We ran LDA on a two-dimensional crystal of HgGeSe₂ (remark: doubtful) and found that its valence band maximum below the vacuum level is 5.7 eV.
When MgHg3S4 (Pm) is calculated with r2SCAN, the ΔH_f is -0.6 eV atom⁻¹.
We ran MACE-MPA-0 (machine-learned potential) on Sr₂ScNbO₆ (P4/mmm) (remark: without LO-TO splitting) and found that its highest phonon wavenumber at q = 0 (without LO–TO splitting) is 759 1/cm.
When SnZnSi2O6 (C2/c) (+1.5% biaxial strain in the (100) plane) is calculated with r2SCAN, the CBM effective mass is 1.15 m0.
When BeSc₃PS₄ (P-43m) is calculated with revTPSS, the theoretical energy gap is 1.4 eV.
When ordered Ge₀.₅Si₀.₅O₂ (C2) is calculated with PBE+D3(BJ) (remark: doubtful), the hole effective mass (harmonic mean over directions) is 3.323 m0.
We ran LAK on ordered Hf₀.₅Zr₀.₅Si₀.₅Ge₀.₅ (Pm) (-1% biaxial strain in the (001) plane) and found that its average DOS within approximately ±0.2 eV of the Fermi level is 0.280 states/eV per atom.
We ran r2SCAN on ordered In₀.₂₅Ga₀.₃₇₅Al₀.₃₇₅N (Pm) (Pm order with 67% unlike pairs) and found that its mass density is 5.451 g cm⁻³, its mean distance to the closest neighbouring atom is 1.931 Å, its a is 5.604 Å, its length of lattice vector b is 3.238 Å, its cell parameter along the c axis is 10.61 Å and its β angle of the conventional unit cell is 90.03 degrees.